[RPA@PBEsol//r2SCAN+rVV10] SrO-terminated, hydroxylated and reconstructed tetragonal SrTiO3(001) surface with two-Sr-bridging OH and lattice OH, after exchanging 3.3 OH per nm² for F, reaction OH(surface) + HF(g) → F(surface) + H2O(g), surface area of 1.21 nm² per cell (remark: not checked against measurements): mean reaction energy (from zero up to this coverage) = -0.75 eV
[r2SCAN + T-matrix and Boltzmann transport] wurtzite gallium mononitride [P63mc], Si_{i}, charge state +2, free-carrier scattering neglected, defect concentration 1 × 10²⁰ cm⁻³, directionally averaged (remark: this method missed its lab check on dopants that give free carriers; the defect's scattering is probably a little low; its structure depends on the supercell's size): lattice thermal conductivity at 300 K (free paths limited by boundaries to 20 nm) = 13.9 W/(m K), lattice thermal conductivity at 300 K (free paths limited by boundaries to 100 nm) = 27.2 W/(m K), lattice thermal conductivity at 300 K (free paths limited by boundaries to 1000 nm) = 51.8 W/(m K)
[rev-vdW-DF2] N2H4 adsorbed on bare TiN(111), ending in Ti, coverage 1.08 per nm², reacted: split into 2 × NH2 (on Ti), 1 N-N bond opened (remark: the same calculation in r2SCAN+rVV10 missed its lab check; other products may be lower): reactive adsorption energy from the gas (negative if exothermic) = -5.71 eV
[LAK on r2SCAN geometries] amorphous In-Ga-O with In:Ga = 1:2, Ga atom (bonded to 4 O; 3.88 Å from the defect) (the lower in coupling of 2 such) at an O vacancy holding two H (charge +2; as one H on metal and a hydroxyl; the missing O was bonded to 3 Ga; nearest metals Ga at 2.0 Å, Ga at 2.1 Å, Ga at 2.3 Å, Ga at 2.8 Å and Ga at 3.1 Å) (remark: such values missed their lab check; a learned potential made the glass): quadrupole coupling C_Q of ⁷¹Ga = -9.8 MHz
[r2SCAN molecular dynamics] AlSb [F-43m], recoiling Sb atom, bonded to 4 Al, 144-atom cell at 0 K, kicked along [0.32 -0.48 1], 26° from pointing at a bonded neighbour, on a line that passes 1.2 Å from the Al atom 2.4 Å ahead, one trajectory after a recoil of 14.3 eV: kinetic energy of the struck atom (at 76.36 fs) = 2.58 eV, kinetic energy of the struck atom (at 117.1 fs) = 1.38 eV, kinetic energy of the struck atom (at 170.67 fs) = 0.17 eV, kinetic energy of the struck atom (at 258.32 fs) = 0.35 eV, kinetic energy of the struck atom (at 384.94 fs) = 1.23 eV, kinetic energy of the struck atom (at 576.07 fs) = 0.79 eV
[PBEsol ΔSCF on r2SCAN+rVV10 geometries] (2×2)-O/Ru(0001) (0.25 ML, hcp hollow), surface Ru atom (bonded to 9 Ru, and to O of the adsorbate; 1.2 Å below the adsorbate-free surface's top heavy atom) beside intact adsorbed SO2, areal coverage of 0.99 per square nanometer: core-level Ru 3d5/2 binding energy (from the Fermi level, calibrated to one measured line) = 279.77 eV, core-level Ru 3d5/2 binding-energy shift (relative to the substrate's own line) = -0.23 eV
[LAK on r2SCAN geometries] amorphous multicomponent oxide with In, Ga and Zn cations in a mole ratio of 3:2:1, O atom (bonded to 2 In and 2 Ga; 2.94 Å from the defect) at an O vacancy holding two H (charge 0; as two H on metals; the missing O was bonded to 1 In and 2 Ga; nearest metals Ga at 2.1 Å, In at 2.1 Å, Ga at 2.4 Å, Ga at 3.2 Å and In at 3.7 Å) (remark: such values missed their lab check; a learned potential made the glass): quadrupole coupling C_Q of ¹⁷O = -2.45 MHz
[HSE06 on r2SCAN geometries] amorphous In-Ga-Zn oxide (In:Ga:Zn = 4:2:3), H atom (neighbours In at 2.08 Å (which has 4 O), In at 2.13 Å (5 O), In at 2.15 Å (5 O); nearest O at 2.58 and 2.73 Å) at an O vacancy holding one H (charge 0; as H on metal; the missing O was bonded to 3 In; nearest metals In at 2.0 Å, In at 2.0 Å, In at 2.3 Å, Zn at 2.8 Å and Zn at 3.0 Å) (remark: not checked against measurements; a learned potential made the glass; it may ionize in a larger cell; this form is never the stable one in HSE06): isotropic ¹H hyperfine coupling = 131 MHz, principal ¹H hyperfine value (smallest in size) = 127 MHz, principal ¹H hyperfine value (middle in size) = 127 MHz, principal ¹H hyperfine value (largest in size) = 138 MHz
[r2SCAN molecular dynamics] Ir(100) without adsorbates, recoil ejection of Ir from the surface, recoil atom: outermost Ir, Ir–Ir bonds to surface: 8, direction: outward normal, recoil energy: 9.032 eV, cell area: 1.18 nm², temperature: 0 K, trajectories: 1: gain in potential energy (at 17.32 fs) = 1.12 eV, gain in potential energy (at 37.23 fs) = 2.32 eV, gain in potential energy (at 59.12 fs) = 3.61 eV, gain in potential energy (at 79.94 fs) = 4.90 eV, gain in potential energy (at 109.92 fs) = 6.40 eV, gain in potential energy (at 145.58 fs) = 7.41 eV
[binary-encounter-Bethe (BEB) theory on G0W0 levels//ωB97X-D3(BJ)] gaseous LiMe, name: methyllithium (remark: not checked against measurements): electron-impact ionization rate coefficient (Maxwellian electrons, kT = 2 eV) = 8.1e-16 m³/s, electron-impact ionization rate coefficient (Maxwellian electrons, kT = 3 eV) = 4.1e-15 m³/s, electron-impact ionization rate coefficient (Maxwellian electrons, kT = 5 eV) = 1.8e-14 m³/s, electron-impact ionization rate coefficient (Maxwellian electrons, kT = 10 eV) = 6.6e-14 m³/s
[PBEsol ΔSCF on r2SCAN+rVV10 geometries] pristine (010) facet of β-phase Ga2O3, surface Ga atom (bonded to 4 O; 0.7 Å below the adsorbate-free surface's top heavy atom) beside intact adsorbed MoF6, areal coverage of 0.73 per square nanometer (remark: its lab check passed, but had no case like this; the surface is metastable, as it has a lower form; partly dissociated, with a bond stretched by over 18%; its calibration, in a metal, may not carry over; at best metastable, as a reacted form is lower; a bond of the surface opens): core-level Ga 2p3/2 binding energy (from the vacuum level of the adsorbate-free surface, calibrated to one measured line) = 1123.40 eV
[DFT (r2SCAN)] amorphous multicomponent oxide with In, Ga and Zn cations in a mole ratio of 1:2:1, Zn atom (bonded to 4 O; 2.97 Å from the defect) at an O vacancy holding one H (charge -1; as H on metal; the missing O was bonded to 1 In and 2 Ga; nearest metals Ga at 1.9 Å, Ga at 1.9 Å, Zn at 3.0 Å, Ga at 3.1 Å and Ga at 3.2 Å) (remark: such values missed their lab check; a learned potential made the glass; it may ionize in a larger cell; metals trap two of the electrons, and in HSE06 such forms are almost never as stable as charge +1; includes a lasting rearrangement of the glass): quadrupole coupling C_Q of ⁶⁷Zn = -27.5 MHz, field-gradient asymmetry η = 0.75
[HSE06-D3(BJ)//r2SCAN+rVV10] clean (111)B surface of InAs with 2×2 reconstruction, reaction Zn(CH3)2(g) → ZnCH3* + CH3* (dissociative adsorption) at two atoms of one trimer (bare As and bare As), A = 1.92 nm² per surface cell (remark: not checked against measurements; other bonds change too): reaction energy (from the separated reactants to the product) = -0.43 eV
[DFT-PBEsol] rock-salt ZnO doped with 41.7 at.% Ca (cation basis), cell and ions relaxed to zero stress, single Zn28Ca20O48 SQS cell (remark: the same calculation in r2SCAN+rVV10 missed its lab check): energy relative to the wurtzite phase = 13.2 meV per formula unit
[DFT (r2SCAN)] amorphous In-Ga-O with In:Ga = 2:1, In atom (bonded to 5 O and 1 H; to 6 O without the defect; 2.21 Å from the defect) at an O vacancy holding two H (charge 0; as two H on metals; the missing O was bonded to 4 In; nearest metals In at 2.2 Å, In at 2.2 Å, In at 2.3 Å, In at 2.4 Å and Ga at 3.7 Å) (remark: not checked against measurements; a learned potential made the glass; with the core hole its sign may differ): initial-state In 1s binding-energy shift (relative to its element's mean in the defect-free film) = 0.53 eV, initial-state In 1s binding-energy shift (relative to the same atom without the defect) = 0.46 eV
[optB88-vdW//rev-vdW-DF2] bond scission of adsorbed CH3CH2CHCH2 that gives CH3CHCHCH2* and H* on rhodium (100) (remark: not checked against measurements): reaction energy (each species adsorbed separately) = -0.45 eV
[harmonic transition-state theory on rev-vdW-DF2] elementary step Co(CO)2* → Co(CO)* + CO* over the Al/Co termination of CoAl(110) after deposition of 13.2 Al atoms per nm², in-plane cell area 0.91 nm² (remark: this method missed its lab check on clean surfaces' barriers): log10 of the forward rate constant in s⁻¹ (200 °C) = 5.9, log10 of the forward rate constant in s⁻¹ (300 °C) = 7.1, log10 of the forward rate constant in s⁻¹ (400 °C) = 8.0, log10 of the backward rate constant in s⁻¹ (300 °C, per site at unit coverages) = 3.6
[DFT (r2SCAN)] amorphous multicomponent oxide with In, Ga and Zn cations in a mole ratio of 4:1:1, O atom (bonded to 3 In and 1 Ga; 2.73 Å from the defect) at an O vacancy holding one H (charge -1; as H on metal; the missing O was bonded to 2 In, 1 Ga and 1 Zn; nearest metals Zn at 2.0 Å, In at 2.2 Å, In at 2.3 Å, Ga at 2.5 Å and Ga at 3.3 Å) (remark: such values missed their lab check; a learned potential made the glass; it may ionize in a larger cell; metals trap two of the electrons, and in HSE06 such forms are almost never as stable as charge +1): quadrupole coupling C_Q of ¹⁷O = 2.56 MHz, field-gradient asymmetry η = 0.50
[TASK on r2SCAN+rVV10 geometries] As_Se-substituted γ-InSe (R3m) at an As fraction of 6.25% on the Se site, 1.1×10²¹ cm⁻³, 3D bulk layered phase, charge-neutral ordered dopants, site bonded to 3 In, lower half of its layer along z, undoped r2SCAN+rVV10 cell, 3m dopant site, no spin-orbit (remark: the same calculation in HSE06 missed its lab check; another form is close in energy, and other methods may prefer it): rise of the absorption edge = 0.562 eV
[DFT (r2SCAN)] dinickel silicide [Pnma], Co2Si prototype, b < a < c setting, [100] tensile loading, other stresses relaxed to zero: transverse strain (perpendicular to the load and to [010], at 1% tensile strain) = -0.3 %, transverse strain (perpendicular to the load and to [010], at 2.5% tensile strain) = -0.7 %, transverse strain (perpendicular to the load and to [010], at 3.8% tensile strain) = -1.0 %, transverse strain (perpendicular to the load and to [010], at 4.4% tensile strain) = -1.1 %, transverse strain (perpendicular to the load and to [010], at 5% tensile strain) = -1.3 %, transverse strain (perpendicular to the load and to [010], at 6.2% tensile strain) = -1.6 %
[binary-encounter-Bethe (BEB) theory on Hartree-Fock orbitals with an ωB97M-V threshold] gaseous TeBr4, name: tellurium tetrabromide (remark: this method missed its lab check): peak total electron-impact ionization cross section = 19.8 Å²
[DFT-PBEsol] copper [Fm-3m], foreign Zn atom on the (111) crystal face, 12.4 Å terraces separated by type-A steps on unreconstructed (557), with one Zn atom adsorbed in a threefold hcp terrace hollow for every 7.6 Å of step: height above the unrelaxed terrace = 1.87 Å, shortest Zn-Cu distance = 2.42 Å
[DD-PBE0 on HSE06 geometries] 4H-SiC [P63mc], Mo on Si's site, 4H polytype, charge +1, spin 1/2, on the quasi-cubic site of Si, about Cs symmetry, nucleus: Si with 4 C at 1.87 to 1.90 Å, 3.08 Å from the atom with the most spin, mean of 2 alike: net spin on the atom (in its Voronoi cell) = 0.015 electrons
[r2SCAN on HSE06 geometries] m-zirconium(IV) oxide, Mo_{Zr}, charge +1, spin 1/2, about C1 symmetry, nucleus: Zr with 7 O at 2.03 to 2.28 Å, 3.32 Å from the atom with the most spin (remark: hardly checked against measurements for such a metal; the isotropic part lacks core polarization; in a test radical the isotropic part was over 25% off the all-electron value): axial ⁹¹Zr hyperfine coupling b (A∥ = a + 2b) = -0.57 MHz
[DFT (r2SCAN)] Te-site-doped CdTe (F-43m) with 4.5×10²⁰ P atoms per cm³ (3.12% of that sublattice), ordered neutral dopants, r2SCAN+rVV10 lattice parameters of the pristine host, spin-orbit coupling neglected (remark: the same calculation in HSE06 missed its lab check): calculated change in the band gap (undoped host with as many holes in jellium) = 0.014 eV, rise of the absorption edge (undoped host with as many holes in jellium) = 0.261 eV, optical effective mass (undoped host with as many holes in jellium) = 0.617 m_e, unscreened plasma energy (undoped host with as many holes in jellium) = 1.00 eV
[DFT-PBEsol] polar orthorhombic (Pca21) HfO2 with Ba on 6.25% of the cation sites and compensating vacancies on 3.12% of the O sites, (001) film at +2% biaxial strain, one quasi-random Hf30Ba2O62 cell, lowest unconstrained path found for polarization reversal in 32 formula units (remark: not checked against measurements): switching barrier = 25.1 meV per formula unit
[r2SCAN+rVV10 on rescaled r2SCAN geometries] TaTiN2 [I41/amd], F bound to the N vacancy, F adjacent to 3 Ta, 3 Ti, 12 N (vacancy creation included, F from HF → H2 release, removed N to the pure element) (remark: not checked against measurements; the real crystal is probably full of vacancies, unlike this ideal one): solution energy (without zero-point energy) = 2.58 eV, solution energy (with zero-point energy from r2SCAN) = 2.50 eV
[rev-vdW-DF2 on r2SCAN+rVV10 geometries] Si44N62H26 model of a-SiN:H with 20% hydrogen content, one N2 molecule, at one cell's bottleneck, in a ring of 10 Si and 10 N atoms, centred 1.68 Å from the nearest atom of the undisturbed glass, closest contact N to H 2.06 Å (remark: not checked against measurements; the glass is a bond-switching model; for the intact gas, which may also react with the glass): barrier to permeation (highest point of the easiest path through the glass, relative to the free gas) = 1.36 eV, barrier to diffusion (highest point of the easiest path through the glass, relative to the lowest site) = 1.74 eV
[optB88-vdW//rev-vdW-DF2] the reaction Cu(P(CH3)3)(acac)* → Cu(acac)* + P(CH3)3* on Al-terminated θ-CuAl2(001) precovered with 16.4 H per nm², 1.83 nm² cell, acac: acetylacetonate (remark: the same calculation in rev-vdW-DF2 missed its lab check on clean surfaces' barriers; the saddle has no imaginary mode on a rigid slab; the surface itself rearranges; the layer rearranges into a higher form than its reference, and a lower one may exist; may include a further rebuilding of the surface): energy of the transition state relative to the gas-phase reactant = -1.32 eV
[ωB97M-V/C-PCM//B3LYP-D4] aqueous oxidation of the Si-Si bond of Si(OSiH3)(SiH3)2-SiH3 (a cluster model of silicon under its native oxide) by HO2⁻, 3 extra explicit H2O, [etchant] = 1 M, multistep oxidation, not the lowest path found (remark: this method missed its lab check): Gibbs energy barrier at 25 °C (largest rise from the reactants or any minimum reached first) = 25.1 kJ/mol
[LAK ΔSCF on r2SCAN geometries] amorphous Ga-Zn oxide (Ga:Zn = 2:1), O atom (neighbours Ga at 1.89 Å (which has 4 O), Ga at 1.91 Å (5 O), Ga at 1.98 Å (5 O), Zn at 2.12 Å (4 O); 3.74 Å from the defect) at an O vacancy (charge +2; the missing O was bonded to 2 Ga and 1 Zn; nearest metals Zn at 2.2 Å, Ga at 2.9 Å, Ga at 3.4 Å, Ga at 3.4 Å and Zn at 3.4 Å) (remark: not checked against measurements; a learned potential made the glass; includes a lasting rearrangement of the glass; without the cell's charged background, about 0.2 eV higher per unit of positive charge): core-level O 1s binding-energy shift (relative to its element's mean in the defect-free film) = -0.03 eV
[hybrid DFT (HSE06)] ordered Hf0.5Zr0.5O2 [Pc], W_{Hf}, polar orthorhombic phase, Hf and Zr in alternate (001) planes, charge 0, spin 1, about C1 symmetry, nucleus: O with 1 Hf at 2.05 Å, 1 W at 2.12 Å and 1 Zr at 2.13 Å, 2.12 Å from the atom with the most spin: principal ¹⁷O hyperfine value (smallest in size) = 0.59 MHz, principal ¹⁷O hyperfine value (middle in size) = -3.01 MHz, principal ¹⁷O hyperfine value (largest in size) = 4.35 MHz, core-polarization part of the isotropic ¹⁷O hyperfine coupling = 1.22 MHz